Calculated properties

crystal	symmetry	functional	result
Cs₂RbFeC₆N₆	P2₁/c, No. 14	r²SCAN	Bader partial charge averaged over Cs sites 0.91 e; Bader partial charge averaged over Rb sites 0.90 e; Bader partial charge averaged over Fe sites 1.22 e; Bader partial charge averaged over C sites 0.82 e; Bader partial charge averaged over N sites -1.47 e
K₃Sb₂Cl₉	P-3m1, No. 164	r2SCAN+rVV10	Bader partial charge averaged over K sites 0.91 e; Bader partial charge averaged over Sb sites 1.68 e; Bader partial charge averaged over Cl sites -0.68 e
PtPd₆Ti₂	C2/m, No. 12	r²SCAN	Bader partial charge averaged over Ti sites 1.60 e; Bader partial charge averaged over Pd sites -0.40 e; Bader partial charge averaged over Pt sites -0.81 e
3R-Co₇Gd₂	-	r²SCAN	Bader partial charge averaged over Gd sites 1.37 e; Bader partial charge averaged over Co sites -0.39 e
NbV2Ir	P42/mmc	r²SCAN	Bader partial charge averaged over Nb sites 0.80 e; Bader partial charge averaged over V sites 0.78 e; Bader partial charge averaged over Ir sites -2.35 e
Y2MgGa3	Fmmm	r²SCAN	Bader partial charge averaged over Y sites 1.46 e; Bader partial charge averaged over Mg sites 1.35 e; Bader partial charge averaged over Ga sites -1.42 e
Mn2TaAl	Fm-3m	r²SCAN	Bader partial charge averaged over Mn sites -0.46 e; Bader partial charge averaged over Ta sites 0.30 e; Bader partial charge averaged over Al sites 0.63 e
Sr2CuAgP2	P-6m2	r²SCAN	Bader partial charge averaged over Sr sites 1.44 e; Bader partial charge averaged over Cu sites -0.04 e; Bader partial charge averaged over Ag sites -0.24 e; Bader partial charge averaged over P sites -1.30 e